DFT results

According to r2SCAN+SOC, zirconium tin carbide MAX phase has a density of states within about 0.2 eV of the Fermi energy of 0.384 states/eV per atom.
At the HSE06+D3 level, Ge2 H6 O2 S1 [#63] shows an electron effective mass of 0.77 m0.
At the r²SCAN level, NaNbWO6 [P-421m] (-0.5% biaxial strain in the (001) plane) shows a volume of 12.4 A^3/atom.
At the HSE06+D3(BJ) level, C₁₀H₆O₆ [#15] (under 4.5 GPa) shows a calculated E_gap of 3.08 eV.
According to PBEsol+DMFT, Ni2 Rh5 [#139] (under 2 GPa) has a calculated E_gap of 0.00 eV.
According to r²SCAN, F6 Ti1 Y1 [#225] (biaxially strained by +0.5% in the (110) plane) has a highest spin moment of any atom of 0.902 μ_B.
According to HSE06, Ag1 Pt5 [#123] has a volume of 15.5 A^3/atom.
According to revTPSS, Mo1 Se1 Te1 [#6] (remark: doubtful: it includes the strain energy of another functional's geometry) has a formation energy of -0.41 eV per atom.
According to PBEsol, iron(II) niobate (FeNb₂O₆) [#136] has a frequency of the lowest Γ-point optical mode (negative values denote imaginary frequencies) of -164.0 cm^-1.
At the PET-MAD-S 1.6 (machine-learned potential) level, Al1 Ga2 N2 Sb1 [#156] shows a formation energy of -0.49 eV per atom.
According to CAM-B3LYP, S6 Sn1 Zr2 [#164] (biaxially strained by -2.4% in the (0001) plane) has a calculated E_gap of 4.22 eV.
At the PET-OMAD-S (machine-learned potential) level, Pb1 S4 Sn2 Zn1 [#10] shows a volume of 22.1 A^3/atom.